{"formula": "a-SiO₂ with a surface OH coverage of 4.1 per nm²", "case": "reaction O-H* + AlH3(NMe3) → O-AlH2(NMe3)* + H2 (AlH3(NMe3) = trihydrido(trimethylamine)aluminium), 1.45 nm² cell", "xc": "optB88-vdW//r2SCAN+rVV10", "remark": "not checked against measurements; one patch of a glass that a learned potential made; the slab has a lower form", "adsorbed-product state energy with respect to the isolated reactants [eV]": -2.55, "overall energy change of reaction from isolated reactants to isolated products [eV]": -2.45, "desorption energy of the gaseous by-product [eV]": 0.10}
{"formula": "a-HfO₂ with a surface OH coverage of 6.7 per nm²", "case": "reaction Hf(NMe2)4 → HfC8H24N4(H)* (in which the surface's O-H bond parts, with what it took from the surface in brackets; Hf(NMe2)4 = tetrakis(dimethylamido)hafnium) at a full inhibitor layer of imidazole (bound by imidazole + OH* → C3H3N2* + H2O; 3.3 per nm²), less one molecule per cell,, 1.19 nm² cell", "xc": "HSE06-D3(BJ)//r2SCAN+rVV10", "remark": "not checked against measurements; one patch of a glass that a learned potential made", "adsorbed-product state energy with respect to the isolated reactants [eV]": -2.19}
{"formula": "clean TiN(100)", "case": "reaction Ru(EtCp)2 → C14H17Ru* + H* (by C-H scission, on the surface's metal atoms; Ru(EtCp)2 = bis(ethylcyclopentadienyl)ruthenium) at a full inhibitor layer of benzaldehyde (bound by benzaldehyde → benzaldehyde*; 2.2 per nm²), 1.78 nm² cell", "xc": "rev-vdW-DF2//r2SCAN+rVV10", "remark": "not checked against measurements; its electronic state is in doubt; other bonds change too", "adsorbed-product state energy with respect to the isolated reactants [eV]": 0.80}